Calculated properties

DFT (r2SCAN) run on Sr10Ca2Ga4Al10O32Te (I-4, #82) finished: bulk modulus B_0 = 92 GPa
r2SCAN+rVV10 run on Rh2SnAs (P2_1, #4) finished: bulk modulus B_0 = 79 GPa